{"formula": "MgHg4S5", "sg": "Cm", "case": "Sb substituting for Hg (site 1 of 4), 1 in 12", "xc": "DFT-PBE", "unit-cell edge length a [Å]": 7.261, "cell length b [Å]": 4.212, "unit-cell parameter c [Å]": 17.33, "average of the 4 shortest interatomic distances from the doping site [Å]": 2.646, "change in cell volume per atom [%]": 0.817}
{"formula": "orthorhombic NaTaO3", "sg": "Pnma", "xc": "DFT-PBE", "unit-cell edge length a [Å]": 5.584, "cell length b [Å]": 7.861, "unit-cell parameter c [Å]": 5.528, "mass density [g/cc]": 6.897, "mean distance to the closest neighbouring atom [Å]": 2.086, "average nearest-neighbor distance around Ta (CN = 6) [Å]": 1.998, "measured": "a = 3.88 Å (perovskite, slightly distorted cubic, 298 K, pseudocubic cell, on the paper's own axes), density 7.127 g/cm³ (single crystal)"}
{"formula": "ordered WSSe0.5Te0.5", "sg": "P3m1", "xc": "r²SCAN+D3(BJ)", "unit-cell edge length a [Å]": 3.287, "unit-cell parameter c [Å]": 13.02}
{"formula": "Ti2NbVO8", "sg": "P1", "case": "Pb substituting for Ti (site 2 of 2), 1 in 6", "xc": "DFT (LDA)", "unit-cell edge length a [Å]": 3.761, "cell length b [Å]": 6.488, "unit-cell parameter c [Å]": 6.592, "average of the 6 shortest interatomic distances from the doping site [Å]": 2.404, "change in cell volume per atom [%]": 3.828}